1. Y$_{2}$NiPdAs$_{2}$ (Pmc2$_{1}$, no. 26), [010] axis strained uniaxially by -0.8%: DFT-r2SCAN longest Ni bond length in the first coordination shell 2.328 Å, average Poisson strain 0.307 %